{"formula": "Cs4Sn3PbI12", "sg": "Pm, No. 6", "xc": "PBE0", "remark": "doubtful: it includes the strain energy of another functional's geometry", "E_mix (ref. CsPbI3 and CsSnI3, both Pnma) [meV/atom]": 0.151}